Simulation summary

Si vacancy near the interface of nitrided SiO2 on the polar faces of 4H-SiC, 5.8 Å into the 4H-SiC from interface 1, the Si face, (0001), of 4H-SiC against nitrided SiO2, at a site bonded to 4 C | HISS (remark: one site in one model; shallow levels aren't counted; the defect moves or rebonds away from this site; includes a wider rearrangement of the stack) | stable charge with the Fermi level at the VBM of 4H-SiC: 2 e | stable charge with the Fermi level at the CBM of 4H-SiC: -2 e
hydroxyl-covered monoclinic HfO2(-111) with OH densities of 2.3 nm⁻² (terminal) and 2.3 nm⁻² (bridging), surface O atom (bonded to 2 Hf, and to Zr of the adsorbate; 0.6 Å below the adsorbate-free surface's top heavy atom) beside the adsorbed product of the step O-H* + O-Zr(OH)3* → (O)2Zr(OH)2* + H2O (earlier: ZrCl4 binds at O-H and loses Cl as HCl, then H2O replaces the grafted group's Cl with OH, releasing HCl (three times)), coverage 0.76 per nm² | HSE06 ΔSCF on r2SCAN+rVV10 geometries (remark: its lab check passed, but had no case like this; the product may have lower forms) | core-level O 1s binding energy (from the vacuum level of the adsorbate-free surface, calibrated to one measured line): 535.48 eV | core-level O 1s binding-energy shift (relative to the substrate's own line): 0.29 eV
Ca interstitial in a-Zn2SiO4, charge +2, Fermi level at mid-gap, mean over cells' lowest sites | HSE06 on r2SCAN geometries (remark: not checked against measurements; a learned potential made the glass) | solution energy (against a free Ca atom): -7.41 eV
Cu (Fm-3m, #225), vacancy-mediated migration of Sb, on Cu's site, paired with a vacancy of Cu | r2SCAN meta-GGA | Bader charge of Sb (in the lowest state): 0.12 e | magnetic moment of Sb (in the lowest state): 0 μB | relaxation volume (in the lowest state): 7.1 Å³ | shortest Sb-Cu distance (in the lowest state): 2.56 Å
reaction vtms* → Si(CH3)3* + CH2CH* on Al/Cu-terminated θ-CuAl2(101), vtms: vinyltrimethylsilane, SiC5H12 | rev-vdW-DF2 (remark: this method missed its lab check; the surface itself rearranges) | activation barrier from the adsorbed reactant: 1.19 eV | energy of the transition state relative to the gas-phase reactant: 0.30 eV
SiH2I2 on GaN(0001) with the top Ga atoms 75% OH- and 25% H2O-covered, coverage 0.95 per nm², intact | r2SCAN+rVV10 (remark: the slab has an unscreened polarization field; the surface is metastable, as it has a lower form; at best metastable, as a reacted form is lower in r2SCAN+rVV10; a bond of the surface opens) | deformation energy of the surface: 1.46 eV | deformation energy of the adsorbate: 2.18 eV | interaction energy of the deformed adsorbate and surface: -4.48 eV | nonlocal dispersion term of the adsorption energy: -0.49 eV | zero-point energy change on adsorption: 0.07 eV | highest harmonic wavenumber of the adsorbate: 2215 cm-1
ZnO (P63mc) with As on 6.25% of the Zn sites (2.6×10²¹ cm⁻³), periodic array of neutral dopants, at the undoped r2SCAN lattice, site symmetry m, no spin-orbit coupling | r2SCAN meta-GGA (remark: not checked against measurements) | shift on doping of the lowest level into which the valence band edge splits: -0.105 eV | spectral weight of the lowest level into which the valence band edge splits: 12 % | shift on doping of the second-lowest level into which the valence band edge splits: -0.003 eV | spectral weight of the second-lowest level into which the valence band edge splits: 54 %
Ta2C (P-3m1), interstitial Sb | optB86b-vdW on r2SCAN geometries (remark: not checked against measurements; it pushes an atom of C off its site) | solution energy (against bulk Sb): 8.10 eV
C1 Ta1 (Fm-3m, #225), dissolved In, rich limits set by the pure elements or spontaneous vacancies, ignoring other compounds | RPBE on r2SCAN geometries (remark: the same calculation in r2SCAN missed its lab check) | equilibrium activation energy of diffusion by C vacancies, from its most stable site (Ta-rich): 6.38 eV | equilibrium activation energy of diffusion by C vacancies, from its most stable site (C-rich): 7.63 eV
a single Sn adatom at an A step (with a square microfacet) of Ir(111) | transition-state theory on r2SCAN+rVV10 (remark: this method missed its lab check on barriers) | rate per path of hopping on the terrace (25 °C): 2.6e+09 s⁻¹ | rate per path of hopping on the terrace (100 °C): 9.3e+09 s⁻¹ | rate per path of hopping on the terrace (250 °C): 4e+10 s⁻¹
the reaction Zr(CH3)2Cp2* + H* → Zr(CH3)Cp2* + CH4* on Al-terminated D023-ZrAl3(110) | r2SCAN+rVV10//rev-vdW-DF2 (remark: this method puts whole depositions too far uphill) | reaction energy (each species adsorbed separately): -0.80 eV
N2O on the clean Ti-terminated TiN(111) surface, coverage 1.08 per nm², reacted: split into N2 (on Ti) and O (on Ti), 1 N-O bond opened | rev-vdW-DF2 (remark: the same calculation in r2SCAN+rVV10 missed its lab check; other products may be lower) | reactive adsorption energy from the gas (negative if exothermic): -9.23 eV
reaction Ru(acac)2(CO)2* → Ru(acac)2(CO)* + CO* on Al-terminated RuAl(100) precovered with 2.5 CH3 per nm², 1.61 nm² cell, acac: acetylacetonate | r2SCAN+rVV10//rev-vdW-DF2 (remark: the same calculation in rev-vdW-DF2 missed its lab check on clean surfaces' barriers) | activation barrier from the adsorbed reactant: 0.95 eV
transition state for aqueous cleavage of the Zr-O bond in the Zr(OH)3-OZr(OH)3 cluster model of ZrO2 by OH⁻, 2 further explicit waters, etchant at 1 mol/L, hydrolysis; at this point: Zr-O breaks | B3LYP-D4/C-PCM | Zr-O distance (bond to the leaving group): 3.249 Å | magnitude of the imaginary frequency: 104 cm-1
isolated Co adatom at the A-type step (square microfacet) of Mg(0001) | transition-state theory on r2SCAN+rVV10 (remark: this method missed its lab check on barriers; the adatom is metastable, as it's lower once it enters or rearranges the surface) | rate per path of hopping along the step's foot (25 °C): 1300 s⁻¹ | rate per path of hopping along the step's foot (100 °C): 100000 s⁻¹ | rate per path of hopping along the step's foot (250 °C): 1.5e+07 s⁻¹ | rate per path of hopping along the step's foot (400 °C): 2.4e+08 s⁻¹
bare tetragonal SrTiO3(001), TiO2-ended, ordered monolayer of the alcohol C18H38O (R-OH → RO* + H*, R = octadecyl, H* on a surface anion), 3.3 molecules per nm², 1 per cell | r2SCAN+rVV10 on rev-vdW-DF2 geometries (remark: not checked against measurements) | reaction energy per molecule (from the uncoated surface and the gas, negative if favourable): -3.05 eV
Al2 Pt1 (Fm-3m, #225), vacancy-mediated migration of Cd, on Al's site, paired with a vacancy of Al, rich limits set by the pure elements or spontaneous vacancies, ignoring other compounds | optB86b-vdW on r2SCAN geometries (remark: the same calculation in r2SCAN missed its lab check; diffusion in real samples may be far faster) | activation energy of diffusion with equilibrium vacancies (Pt-rich): 1.77 eV | activation energy of diffusion with equilibrium vacancies (Al-rich): 3.10 eV
the reaction CH3OH* → CH2OH* + H* on Rh(111) precovered with 3.0 PF3 per nm², 1.01 nm² cell | r2SCAN+rVV10//rev-vdW-DF2 (remark: the same calculation in rev-vdW-DF2 missed its lab check on clean surfaces' barriers; any barrier to entering the layer is left out; the slab's lower magnetic state isn't used) | energy of the transition state relative to the gas-phase reactant: -0.31 eV
amorphous In-Zn oxide (In:Zn = 1:5), Zn atom (neighbours O at 1.90, 1.90 and 1.91 Å; nearest metal Zn at 2.74 Å; 2.08 Å from the defect) at an O vacancy (charge +2; the missing O was bonded to 4 Zn; nearest metals Zn at 2.0 Å, Zn at 2.1 Å, Zn at 2.3 Å, Zn at 2.5 Å and Zn at 3.3 Å) | HSE06 ΔSCF on r2SCAN geometries (remark: not checked against measurements; a learned potential made the glass; includes a lasting rearrangement of the glass; without the cell's charged background, about 0.2 eV higher per unit of positive charge) | core-level Zn 2p binding-energy shift (relative to its element's mean in the defect-free film): 1.05 eV
(101)-oriented α-cristobalite SiO2 with a single-silanol surface concentration of 4.9 × 10¹⁴ cm⁻², Cl atom (in ClH2NOV; bonded to V) of the adsorbed product of the step O-VOCl2* + NH3 → O-VOCl(NH2)* + HCl (earlier: VOCl3 binds at O-H and loses Cl as HCl), coverage 0.61 per nm² | HSE06 ΔSCF on r2SCAN+rVV10 geometries (remark: its lab check passed, but had no case like this; the product may have lower forms) | core-level Cl 2p3/2 binding energy (from the vacuum level of the adsorbate-free surface, calibrated to one measured line): 205.00 eV
hydroxyl-terminated α-Al2O3(0001) (15.3 μ-OH/nm²), band of the rock of CH3 bonded to N (the 3rd highest in wavenumber of 3 such; 2 modes per cell) at the reacting site before the step O-H* + O-SiMe2(NMe2)* → (O)2SiMe2* + HNMe2 (earlier: SiMe2(NMe2)2 binds at O-H and loses NMe2 as HNMe2), 1.4 nm² cell | r2SCAN+rVV10 | share of the named motion in the band: 76 %
polar orthorhombic (Pca21) Hf0.5Zr0.5O2 with Al on 6.25% of the cation sites and compensating vacancies on 1.56% of the O sites, (001) film at +1% biaxial strain, one quasi-random Hf15Zr15Al2O63 cell, uniform polarization reversal with oxygen crossing the cation planes, through Pbcm | r2SCAN+rVV10 (remark: not checked against measurements) | switching barrier: 156.4 meV per formula unit | energy of the reversed state relative to the start, with the dopants left in place: 11.5 meV per formula unit | spontaneous polarization (half the charge switched along c): 74.2 μC/cm²
gaseous Bi2(Et)4 in the saturated vapor over solid Bi2(Et)4, molecular crystal, space group P21/c, 2 formula units per primitive cell | r2SCAN+rVV10//rev-vdW-DF2 (remark: the same calculation in rev-vdW-DF2 missed its lab check on differences between like compounds; melting and decomposition are ignored) | mole fraction (at the temperature where the vapor pressure is 1 Torr): 1
monoclinic ZrO2 (P21/c, #14), Zr self-interstitial (Zr_{i}), net spin 1 μB at charge +3 and 0 μB at charge +2 | r2SCAN meta-GGA (remark: such energies were too low in their lab check) | vertical emission energy if radiative (electron capture at charge +3): 0.66 eV | vertical photoionization energy (electron release from charge +2): 2.04 eV
wurtzite ZnO (P63mc), Cu on Zn's site next to Li on Zn's site, charge -1, spin 1/2, about Cs symmetry, nucleus: Zn with 4 O at 1.97 to 1.98 Å, 3.25 Å from the atom with the most spin, mean of 2 alike | DD-PBE0 on HSE06 geometries | quadrupole coupling eQVzz/h of ⁶⁷Zn: -0.70 MHz | net spin on the atom (in its Voronoi cell): 0.002 electrons
B1 N1 (P63mc, #186), wurtzite structure, in tension along [10-10], other stresses relaxed | r2SCAN meta-GGA | distance between the B-N neighbours that the load stretches most (at 10% tensile strain): 1.738 Å | distance between the B-N neighbours that the load stretches most (at 11.2% tensile strain): 1.785 Å | distance between the B-N neighbours that the load stretches most (at 11.9% tensile strain): 1.807 Å | distance between the B-N neighbours that the load stretches most (at 12.5% tensile strain): 1.846 Å
bilayer of GaSe-type GaInSe2 (Se-Ga-In-Se from the bottom) on SnSe2 midway between AbC AccA and AbC BaaB stacking, sites lettered from the bottom, anions in capitals, strained to a common lattice | DFT-LDA (remark: not checked against measurements) | energy relative to AbC AccA stacking: 21.80 meV per unit cell | interlayer spacing between the facing atomic planes: 3.078 Å | electrostatic potential step (vacuum above minus below): -165.5 mV
amorphous oxide of Ga and Zn in the atomic ratio 1:1, Zn atom (bonded to 4 O; 3.53 Å from the defect) at interstitial H (charge -1; as a hydroxyl; nearest metals Zn at 2.4 Å, Ga at 2.5 Å, Ga at 2.6 Å, Zn at 2.6 Å and Ga at 2.9 Å) | r2SCAN meta-GGA (remark: such values missed their lab check; a learned potential made the glass; metals trap two of the electrons) | quadrupole coupling C_Q of ⁶⁷Zn: 24.4 MHz | field-gradient asymmetry η: 0.08
bare Ru(0001), ordered monolayer of the carboxylic acid C19H38O2 (R-COOH → RCOO* + ½ H2, R = octadecyl), 3.97 molecules per nm², 1 per cell | optB88-vdW on rev-vdW-DF2 geometries (remark: this kind of calculation missed its lab check; such changes were mostly too negative; noisy by about 0.05 eV) | change in work function on coating: -1.65 eV
Si2H6 on Ni/Si-terminated NiSi(111) with 0.6 iPr-dad nm⁻² preadsorbed, 1.54 nm² cell, iPr-dad: 1,4-diisopropyl-1,4-diazabutadiene | rev-vdW-DF2 (remark: an adsorbed state may be short-lived) | net Bader charge on the adsorbate: -0.08 e | work function change on adsorption: 0.03 eV | highest harmonic wavenumber of the adsorbate: 2129 cm-1
C-type Y2O3, O-H pair (O_{i}–H_{i}), charge -1, C1 symmetry, atom: the defect's H, with 1 O and 3 Y as neighbours | r2SCAN meta-GGA | single-atom (Einstein) wavenumber (stiffest axis, with all other atoms held): 2675 cm-1 | single-atom (Einstein) wavenumber (middle axis, with all other atoms held): 1679 cm-1 | single-atom (Einstein) wavenumber (softest axis, with all other atoms held): 715 cm-1
amorphous In-Zn oxide (In:Zn = 1:1), Zn atom (bonded to 5 O; to 4 O without the defect; 3.83 Å from the defect) at an O vacancy with one H 2.2 Å away (charge -1; as H on metal; the missing O was bonded to 2 In and 1 Zn; the metals nearest to the vacant site are Zn at 1.7 Å, In at 1.7 Å, In at 1.9 Å, Zn at 3.1 Å and Zn at 3.5 Å) | r2SCAN meta-GGA (remark: not checked against measurements; a learned potential made the glass; it may ionize in a larger cell; metals trap two of the electrons, and in HSE06 such forms are almost never as stable as charge +1; without the cell's charged background, about 0.2 eV higher per unit of positive charge; with the core hole its sign may differ) | initial-state Zn 1s binding-energy shift (relative to its element's mean in the defect-free film): 0.03 eV | initial-state Zn 1s binding-energy shift (relative to the same atom without the defect): -0.15 eV